Cd4MgTe5 in Imm2; PET-MAD-S 1.6 (machine-learned potential) (remark: without LO-TO splitting); ω_max(Γ): 253 cm^-1
BeCu2SnSe4 in I-4; SevenNet-0 (machine-learned potential); elastic constant C44: 25.57 GPa; Poisson's ratio (Voigt–Reuss–Hill average): 0.356; longitudinal acoustic velocity (polycrystalline average): 4.062 km/s; vt (polycrystal): 1.922 km/s; Debye temperature from elastic wave velocities: 229.6 K
V2Te in I4/mmm; PBEsol; cell volume per atom: 15.5 Å^3/atom
MgSrRh4 in F-43m; PBEsol; lowest zone-center optical phonon frequency (negative if imaginary): 76.48 cm^-1